r²SCAN ΔSCF on r²SCAN+rVV10 geometries predicts that a C atom (in C4H12NO3Si; bonded to 3 H and N; one of 2 alike) of the adsorbed product of the step O-SiMe2(NMe2)* + O3 → O-SiMe(NMe2)(CH2-OOOH)* (earlier: SiMe2(NMe2)2 binds at O-H and loses NMe2 as HNMe2) on α-cristobalite SiO2(101) with 4.9 single silanols per nm² (coverage 0.61 per nm²) (remark: not checked against measurements; the product may have lower forms) has a core-level C 1s binding-energy shift (relative to C bonded to 3 H and N in gaseous SiMe2(NMe2)2) of 0.15 eV.
r²SCAN ΔSCF on r²SCAN+rVV10 geometries predicts that a C atom (bonded to N and 2 C; one of 2 alike) of intact adsorbed benzotriazole on F-terminated m-HfO2(-111) (18.3 F nm⁻²) (at a coverage of 0.76/nm²) (remark: not checked against measurements; the surface is metastable, as it has a lower form; a bond of the surface opens) has a core-level C 1s binding-energy shift (relative to C bonded to N and 2 C in gaseous benzotriazole, a mean over 2 such atoms) of 1.26 eV, an initial-state part of the C 1s shift (relative to C bonded to N and 2 C in gaseous benzotriazole, a mean over 2 such atoms) of 2.38 eV and a final-state (screening) part of the C 1s shift (relative to C bonded to N and 2 C in gaseous benzotriazole, a mean over 2 such atoms) of -1.12 eV.